Calculated properties

When AlO₄ScZn [No. 160] is calculated with DFT (PBE), the orientationally averaged electronic relative permittivity εr,∞ is 4.158, the static refractive index n(0) averaged over directions is 2.039 and the ne − no is -0.010. When IrCu5 [C2/m] is calculated with DFT (PBEsol), the mean atomic volume is 11.9 Å³ per atom. We ran DFT (PBE) on the (110) surface of MgO [F-43m] (9.8 Å film) and found that its average nearest-neighbour interatomic distance is 1.946 Å, its film thickness t from the outermost nuclear positions is 8.051 Å and its smallest interatomic separation is 1.885 Å. We ran HSE06 hybrid DFT on AsIn [No. 156] (biaxially strained by +2% in the (0001) plane) and found that its calculated largest eigenvalue gap in the neighborhood of the Fermi level is 0.406 eV and its calculated gap between the highest occupied and lowest unoccupied levels is 0.406 eV. Measurements on unstrained AsIn (F-43m) find a band gap of 0.35 eV (bulk).